Calculated properties

B$_{2}$H$_{6}$ bound to hydroxylated monoclinic HfO$_{2}$(001), areal density of bridging OH 7.6/nm², coverage 0.95 × 10¹⁴ cm⁻², molecular state
functional: r2SCAN+rVV10
remark: at best metastable, as a reacted form is lower in r2SCAN+rVV10
shortest adsorbate–surface H–Hf distance: 2.54 angstrom
largest change in B–H bond distance upon adsorption: 0.010 angstrom